rev-vdW-DF2 gives a bilayer of WSSe (S-W-Se from the bottom) on WSSe (Se-W-S from the bottom) in AbA BcB stacking (at +2% biaxial strain, sites lettered from the bottom, anions in capitals) (remark: not checked against measurements) a dipole potential step (upper vacuum relative to lower vacuum) of -78.5 mV, a rigid-layer shear mode frequency of 16.9 cm⁻¹, an ω_LBM (rigid layers) of 28.5 cm⁻¹, an energy spacing between the highest and second-highest valence bands at K of 84 meV and a difference in mean electrostatic potential at the atomic sites (upper layer minus lower) of -78.3 mV.
HSE06-D3(BJ) on r2SCAN+rVV10 geometries predicts that a bilayer of PtSSe (Se-Pt-S from the bottom) on H-MoTe2 midway between AbA BcA and AbA CaB stacking (stacking notation starts at the bottom, capitals mark anions, common in-plane lattice imposed on the layers) (remark: not checked against measurements) has a dipole potential step (upper vacuum relative to lower vacuum) of -855.8 mV.
rev-vdW-DF2 gives a HfSSe (S-Hf-Se from the bottom) on ZrS2 bilayer in AbC BcA stacking (stacking notation starts at the bottom, capitals mark anions, common in-plane lattice imposed on the layers) (remark: not checked against measurements) a dipole potential step (upper vacuum relative to lower vacuum) of 1.3 mV, a rigid-layer shear mode frequency of 10.6 cm⁻¹ and an ω_LBM (rigid layers) of 33.6 cm⁻¹.
HSE06-D3(BJ) on r2SCAN+rVV10 geometries gives a bilayer of GaSe-type GaInSe2 (Se-In-Ga-Se from the bottom) on SnSe2 in AbC CbbC stacking (stacking notation starts at the bottom, capitals mark anions, common in-plane lattice imposed on the layers) (remark: not checked against measurements) a dipole potential step (upper vacuum relative to lower vacuum) of 276.8 mV.
rev-vdW-DF2 predicts that a bilayer of GaSe-type Ga2SeTe (Se-Ga-Ga-Te from the bottom) in AbbA CaaC stacking (sites lettered from the bottom, anions in capitals) (remark: not checked against measurements) has a dipole potential step (upper vacuum relative to lower vacuum) of 693.5 mV, a rigid-layer shear mode frequency of 12.1 cm⁻¹ and an ω_LBM (rigid layers) of 22.9 cm⁻¹.
rev-vdW-DF2 gives ZrSSe (S/Zr/Se, bottom to top) atop monolayer ZrS2, AbC CaB stacking (stacking notation starts at the bottom, capitals mark anions, common in-plane lattice imposed on the layers) (remark: not checked against measurements) a dipole potential step (upper vacuum relative to lower vacuum) of -20.2 mV.
optB86b-vdW gives a bilayer of GaSe-type Ga2SSe (S-Ga-Ga-Se from the bottom) in AbbA CbbC stacking (site order: bottom to top, uppercase = anion) (remark: not checked against measurements) a dipole potential step (upper vacuum relative to lower vacuum) of 494.0 mV, a rigid-layer shear mode frequency of 14.9 cm⁻¹ and an ω_LBM (rigid layers) of 26.1 cm⁻¹.
rev-vdW-DF2 predicts that an antiparallel bilayer of CdI2-type ZnBr2 on HfSe2 midway between AbC AcB and AbC BaC stacking (sites lettered from the bottom, anions in capitals, strained to a common lattice) (remark: not checked against measurements) has a dipole potential step (upper vacuum relative to lower vacuum) of 91.2 mV.
rev-vdW-DF2 predicts that PtSSe (Se/Pt/S, bottom to top) atop monolayer PtSe2, AbC CaB stacking (stacking notation starts at the bottom, capitals mark anions, common in-plane lattice imposed on the layers) (remark: not checked against measurements) has a dipole potential step (upper vacuum relative to lower vacuum) of -700.8 mV.
HSE06-D3(BJ) on r2SCAN+rVV10 geometries gives an antiparallel bilayer of MgCl2 on HfS2 in AbC CbA stacking (sites lettered from the bottom, anions in capitals, strained to a common lattice) (remark: not checked against measurements) a dipole potential step (upper vacuum relative to lower vacuum) of 64.3 mV.
HSE06-D3(BJ) on r2SCAN+rVV10 geometries gives a bilayer of boron phosphide on MoSSe (Se-Mo-S from the bottom) in AbA Cb stacking (stacking notation starts at the bottom, capitals mark anions, common in-plane lattice imposed on the layers) (remark: not checked against measurements) a dipole potential step (upper vacuum relative to lower vacuum) of -550.4 mV.
rev-vdW-DF2 gives a parallel bilayer of H-WTe2 on SnS2 midway between AbC AbA and AbC BcB stacking (sites lettered from the bottom, anions in capitals, strained to a common lattice) (remark: not checked against measurements; rough, as the gap is nearly or fully closed) a dipole potential step (upper vacuum relative to lower vacuum) of 386.4 mV.
optB86b-vdW gives a SnSSe (Se-Sn-S from the bottom) on ZrSe2 bilayer midway between AbC AbC and AbC BcA stacking (stacking notation starts at the bottom, capitals mark anions, common in-plane lattice imposed on the layers) (remark: not checked against measurements) a dipole potential step (upper vacuum relative to lower vacuum) of -330.7 mV.
rev-vdW-DF2 gives a bilayer of GaSe-type Ga2SeTe (Te-Ga-Ga-Se from the bottom) on SnSe2 in AbC CbbC stacking (stacking notation starts at the bottom, capitals mark anions, common in-plane lattice imposed on the layers) (remark: not checked against measurements; rough, as the gap is nearly or fully closed) a dipole potential step (upper vacuum relative to lower vacuum) of 140.6 mV.
optB86b-vdW predicts that a bilayer of PtSSe (Se-Pt-S from the bottom) on PtS2 midway between AbC AbC and AbC BcA stacking (sites lettered from the bottom, anions in capitals, strained to a common lattice) (remark: not checked against measurements) has a dipole potential step (upper vacuum relative to lower vacuum) of -533.9 mV.
HSE06-D3(BJ) on r2SCAN+rVV10 geometries predicts that a parallel bilayer of MgCl2 on GaS midway between AbbA BcA and AbbA CaB stacking (sites lettered from the bottom, anions in capitals, strained to a common lattice) (remark: not checked against measurements) has a dipole potential step (upper vacuum relative to lower vacuum) of 72.5 mV.